DFT results

Sc2MnGa5 in I4/mmm by r²SCAN => mean Bader charge (Sc) 1.40 e, mean Bader charge (Mn) 0.14 e, mean Bader charge (Ga) -0.59 e
CsKGeS3 in C2/m by r2SCAN+rVV10 => distance to the next valence band 0.00 eV
Br6Hg3U in Pnnm by r2SCAN+rVV10 => states at the Fermi level 0.10 per eV per atom
CaYAuTe2Se in Cmcm by r2SCAN+rVV10 => field gradient Vzz (Te) 27.0 ×10²¹ V/m², field gradient's asymmetry (Te) 0.01, field gradient Vzz (Se) -13.9 ×10²¹ V/m², field gradient's asymmetry (Se) 0.53
MgCuIn2 in Cmcm by r²SCAN => quadrupole coupling size (Cu) 2.59 MHz, highest NQR line (Cu) 1.41 MHz, field gradient Vzz (In) 3.73 ×10²¹ V/m², field gradient's asymmetry (In) 0.62, quadrupole coupling size (In) 69.6 MHz, highest NQR line (In) 11.2 MHz
In4La3Mg2 in C2/m by r²SCAN => elastic constant (C46) 1.7 GPa
BaO6Sb2 in P-31m by r²SCAN => elastic constant (C11) 215 GPa, elastic constant (C12) 101 GPa, elastic constant (C13) 50.9 GPa, elastic constant (C33) 108 GPa, elastic constant (C44) 35.1 GPa, elastic constant (C15) -15.7 GPa
PdAg6Au5 in Immm by r²SCAN => interband ε2 (0.5 eV) 56, interband ε2 (0.75 eV) 44, interband ε2 (1 eV) 19, interband ε2 (1.25 eV) 9.3, interband ε2 (1.5 eV) 5.6, interband ε2 (2 eV) 5.8